{"formula": "rhombohedral CaAs9", "sg": "R-3m, rhombohedral", "xc": "r²SCAN, for the best-conducting or the mean polarisation", "lowest plasmon energy for the electric field along the most conductive direction or averaged over directions [eV]": 18.26}
{"formula": "LiInGa", "sg": "Pnma", "case": "no spin", "xc": "r2SCAN", "crystal density [g/cc]": 5.22, "atomization energy per atom [eV/atom]": 2.49, "total density of states (TDOS) at EF [per eV per atom]": 0.211}